DFT results

When the etch step (*N)2(*NH)Si(OH) + HF(g) + H2O(g) → (*N)2SiF(OH)···*NH2 + H2O(g) (HF adding across the Si-N back bond (to *NH), with H2O as the proton's relay) on (0001)-oriented β-Si3N4 covered by NH2 and NH species at respective areal densities of 6.0 and 6.0 per nm² (periodic slab with a lateral area of 1.50 nm²) is calculated with HSE06-D3(BJ)//r2SCAN+rVV10 with a ωB97M-V cluster correction (remark: not checked against measurements), the co-adsorption energy of the two reactant molecules (negative if bound) is -1.17 eV, the E(separated products) − E(separated reactants) is 0.70 eV and the ΔE_rxn from isolated reactants to adsorbed products (before desorption) is 0.03 eV. We ran RPBE//r2SCAN+rVV10 on the etch step (*Ge)(*GeH)(*Si)Si(OH) + H2O(g) + H2O(g) → (*GeH)(*Si)Si(OH)2 + *GeH + H2O(g) (H2O breaking the Si-Ge back bond, with a second H2O as the proton's relay) on Si0.5Ge0.5(100)-2×1 with one H saturating the dangling bond of each dimer atom (reactant geometry at Si: r(Si–O) = 1.66, r(Si–Si) = 2.36, r(Si–Ge) = 2.40 and 2.47 Å, scissile bond 2.40 Å, A_cell = 1.22 nm²) (remark: not checked against measurements; one random arrangement of the alloy) and found that its co-adsorption energy of the two reactant molecules (negative if bound) is -0.21 eV, its E(separated products) − E(separated reactants) is 0.36 eV, its rxn energy (sep. reactants → sep. products, best site found) is 0.33 eV, its ΔE_rxn from isolated reactants to adsorbed products (before desorption) is 0.39 eV and its desorption energy of the gas-phase product is -0.03 eV. When the etch step (*O)2Si(OH)2 + H2O(g) + H2O(g) → (*O)Si(OH)3 + *OH + H2O(g) (H2O breaking the Si-O back bond, with a second H2O as the proton's relay) on amorphous SiO2 with an OH coverage of 4.1 nm⁻² (reactant-state bonds at one Si centre: r(Si–O) = 1.60/1.63/1.64/1.64 Å, cell area = 1.45 nm²) is calculated with RPBE//r2SCAN+rVV10 (remark: not checked against measurements; one patch of a glass that a learned potential made; one site of one small amorphous model; the surface is metastable, as it has a lower form), the co-adsorption energy of both molecules before reaction (negative if bound) is -0.66 eV. When the etch step (*Si)SiF3 + HF(g) + HF(g) → *SiH + HF(g) + SiF4(g) (HF breaking the last Si-Si back bond, with a second HF as the proton's relay; once the site has reacted with 2 HF) on Si(111) with one H bonded to every outermost Si atom (lateral cell area of 1.15 nm²) is calculated with r2SCAN+rVV10 (remark: not checked against measurements), the co-adsorption energy of both molecules before reaction (negative if bound) is -0.67 eV, the E_rxn, isolated reactants to isolated products is -1.73 eV, the energy of reaction from the isolated reactants to the adsorbed products, without desorption is -2.29 eV and the desorption energy (E_des) of both product molecules is 0.56 eV. We ran HSE06-D3(BJ)//r2SCAN+rVV10 with a ωB97M-V cluster correction on the etch step (*Ge)3GeH + H2O(g) + H2O(g) → (*Ge)2GeH(OH) + *GeH + H2O(g) (H2O breaking the Ge-Ge back bond, with a second H2O as the proton's relay) on hydrogen-terminated germanium (111) with one Ge-H bond per top-layer atom (periodic slab with a lateral area of 1.25 nm²) (remark: not checked against measurements) and found that its co-adsorption energy of the two reactant molecules (negative if bound) is -0.47 eV, its E(separated products) − E(separated reactants) is 0.93 eV, its ΔE_rxn from isolated reactants to adsorbed products (before desorption) is 0.69 eV and its desorption energy of the gas-phase product is 0.24 eV.